DFT results

| Formula | Symmetry | System | Method | Remark | Result |
|---|---|---|---|---|---|
| amorphous multicomponent oxide with In, Ga and Zn cations in a mole ratio of 2:2:1 | - | O atom (neighbours Zn at 1.91 Å (which has 4 O), Zn at 1.95 Å (5 O), In at 2.05 Å (5 O)), lower-energy rearrangement of defect-free quenched sample 5, with a broadening of 1 eV, photon energies calibrated to the peak measured for ZnO | LAK with a full core hole on r2SCAN geometries | not checked against measurements; a learned potential made the glass | oxygen K-edge photoabsorption cross section at peak 1 of 4 0.85 Mb; O K-edge absorption cross section at the 2nd of 4 peaks 0.72 Mb; σ_peak (O K-edge XAS, peak 3 of 4) 0.58 Mb; O K-edge XAS peak cross-section (peak 4 of 4) 0.38 Mb |
| stibnite Sb2S3 | - | substitutional Cr on the Sb site, substitutional on Wyckoff letter c (multiplicity 4), sulfur coordination number 5, mean neighbour distance 2.70 Å | HSE06 hybrid DFT | - | nearest-neighbor Cr-S distance (charge state -3) 2.48 Å; Cr displacement from the ideal lattice site, charge state -3 0.24 Å |
| the reaction Ru(CH2CHCHCH2)(PhEt)* + O* → Ru(CH2CHCHCH)(PhEt)* + OH* on Ru(10-15) | - | PhEt: ethylbenzene | harmonic transition-state theory on optB88-vdW//rev-vdW-DF2 | the same calculation in rev-vdW-DF2 missed its lab check on barriers; an adsorbate's ring lies on the surface, and has nearly left its metal; a lower path, on which other bonds change too, may exist; a much lower path may exist; further bonds break past the saddle | log10 of the site-normalized backward rate constant in s⁻¹ at unit coverages, 300 °C -14.4 |
| RuH2(PF3)4/RuAl(100) (Al-terminated, Al precoverage 14.9 nm⁻²) | - | slab cell with a surface area of 1.61 nm² | r2SCAN+rVV10//rev-vdW-DF2 | the same calculation in rev-vdW-DF2 missed its lab check on clean surfaces; the layer is metastable | E_ad (negative = bound) -0.67 eV |
| the gas-phase ligand exchange WH3Br2 + SiH4 → WH4Br + SiH3Br | - | - | PBE0-D3(BJ)//ωB97X-D3(BJ) | not checked against measurements; strong spin-orbit coupling is left out | enthalpy of reaction at 298 K 74.9 kJ/mol |
| V_O complex with 2 N replacing 2 neighboring O, near the a-HfO2/a-In2O3 interface | - | 2.4 Å deep in a-In2O3, measured from interface 1 | HSE06 hybrid DFT | one site in one model; the glass itself may hold the carrier; the defect moves or rebonds away from this site; an unsure charge correction; this method missed its lab check | thermodynamic transition level ε(+6/+5) relative to the valence band maximum of amorphous In2O3 1.47 eV |
| wurtzite AlN | P63mc | S-N pair (S_{N}–N_{i}), charge state 0, Cs symmetry | r2SCAN meta-GGA | - | S–N bond length at the defect (72-site supercell, single k-point) 1.683 Å; total spin magnetic moment 0 Bohr magnetons |
| diamond cubic Si | Fd-3m | Au on Si's site next to In on Si's site, charge -1, spin 1/2, about Cs symmetry, nucleus: Si with 4 Si at 2.32 to 2.36 Å, 4.7 Å from the atom with the most spin, mean of 2 alike | HSE06 hybrid DFT | - | spin-up minus spin-down electron count in the atom's Voronoi cell 0.016 electrons; integrated s spin density inside the atomic PAW sphere 0.002 electrons; p-projected spin magnetization within the atom's PAW sphere 0.007 electrons |